Calculated properties

Calculations on Au2CdZn (space group P4/mmm, tetragonal) (initial structure: P4/mmm) with DFT (r2SCAN) (remark: doubtful) yield a unit-cell parameter a of 3.146 angstrom and a c of 6.966 angstrom.
With DFT-PBEsol, we obtain for SnCd4Te5 (space group R3m) a theoretical minimum vertical band gap of 0.830 eV.
With hybrid DFT (HSE06), we obtain for Au9Zn2Cu (space group Cmmm, orthorhombic) a theoretical energy band gap of 0.00 eV.
Calculations on Mg4SnTe4Se (space group Cm, monoclinic) with DFT-PBEsol (remark: doubtful) yield an effective mass of electrons of 0.80 m_e.
With DFT-PBEsol, we obtain for Co4NiAl3 (space group P4mm, tetragonal) a unit-cell parameter a of 2.912 angstrom, a c of 10.93 angstrom, a density of 6.726 g/cm³ and a mean nearest-neighbour distance of 2.392 angstrom.
Calculations on ZnAl2B6 (space group P6/mmm, hexagonal) (50% unlike-species pairs, P6/mmm ordering) with DFT-PBEsol yield an average DOS within approximately ±0.4 eV of the Fermi level of 0.113 states/eV per atom.
With hybrid DFT (HSE06), we obtain for Sr2SnBr8 (space group C2/m, monoclinic) a threshold energy for strong absorption (10 per micrometer) of 3.667 eV, a reflectance at 589 nm of 12.30 %, a 589 nm refractive index of 2.078, an optical extinction coefficient at a wavelength of 589 nm of 0.056, a 193 nm refractive index of 2.484 and an optical extinction coefficient at a wavelength of 193 nm of 0.605.
With DFT-PBEsol, we obtain for bismuth oxyfluoride (BiOF) (space group R-3m, rhombohedral) a bulk elastic modulus of 82 GPa.
Calculations on C2Cl4N3P (space group Cmcm, orthorhombic) (uniaxial [001] strain of -2%) with DFT (LDA) (remark: doubtful) yield a directional harmonic mean hole mass ⟨1/m_h*⟩⁻¹ of 2.255 m_e.
With rev-vdW-DF2, we obtain for TiNi2Si6 (space group P-3m1, trigonal) an average DOS within approximately ±0.2 eV of the Fermi level of 0.406 states/eV per atom.
With OFR2, we obtain for MgIn2Se2Te2 (space group C2) (-1.2% biaxial strain in the (001) plane) a theoretical minimum vertical band gap of 1.266 eV.
With hybrid DFT (HSE06), we obtain for ilmenite-type ZnGeO3 (space group R-3) a unit-cell parameter a of 4.968 angstrom, a c of 13.92 angstrom, a density of 6.229 g/cm³, a mean nearest-neighbour distance of 1.895 angstrom, a minimum distance from Zn to its nearest neighbors of 2.003 angstrom and a distance from zinc to the furthest atom in its first coordination sphere of 2.003 angstrom. In experiments on ZnGeO3 (R-3), a = 4.957, c = 13.86 Å (ilmenite type, high-pressure phase).